First-principles data

monoclinic Sr<sub>21</sub>Sm<sub>2</sub>O<sub>24</sub> (strontium samarium oxide) (space group No. 10), (40-1) face by r2SCAN meta-GGA → surface energy γ 0.6 J/m2
(H3O)PbFe5(HSO4)6(SO4)6 (space group P1) by r2SCAN+U+rVV10 → modulus of rigidity (G) 21 GPa, modulus of elasticity 50 GPa